* ordered Ga0.75Al0.25P (P-43m): r²SCAN shear modulus 56 GPa, Young's modulus 139 GPa
* Na4Ag3Al10Si4 (I4/mmm): r²SCAN shear modulus 32 GPa, Young's modulus 80 GPa
* PtSbP(201) (P213): r²SCAN surface energy 1.4 J/m2
* Ca3Mg6SnGeSi3 (P63): HSE06 calculated least direct gap 0.51 eV
* CaHf3N4 (Pm-3m): r²SCAN net moment 0.0 μB/atom
* AsP7 (Pm): HSE06 calculated band gap 0.8 eV
* TiMo2Te6 (C2/m): r2SCAN+rVV10 density 6.94 g/cm³, cohesive energy 3.93 eV/atom, states at Fermi level 0.352 per eV per atom
* GeSiB38As38 (P3), (10-11) surface: r²SCAN surface energy 1.7 J/m2
* Zr3S4 (Cmmm): r²SCAN calculated band gap 0.0 eV
* DyPaNi2B8 (Pmc21): r²SCAN highest vibration at Γ, without the longitudinal shift 906 cm⁻¹, lowest optical vibration 78 cm⁻¹, root-mean-square frequency of the vibrations 490 cm⁻¹
* pyrite-type CdS2 (Pa-3), temperature: 300: r2SCAN+rVV10 lattice thermal conductivity along c at 300 K by the Boltzmann equation in r2SCAN 3.07 W/(m K)
* full-Heusler YPd2Sn: phonons alone in r2SCAN, at 300 K mean free path of electrons at 300 K in r2SCAN 2.2 nm